r2SCAN meta-GGA gives substitutional aluminum (Al_In) with additional fluorine near the a-HfO2/a-In2O3 heterointerface (3.0 Å into the amorphous In2O3 from interface 1) (remark: one site in one model; the glass itself may hold the carrier; includes a wider rearrangement of the stack; involves a charge at which the stack's own anions bond to each other; the same calculation in HSE06 missed its lab check) a transition level above valence band of amorphous In2O3 (+1/-1) of 0.52 eV.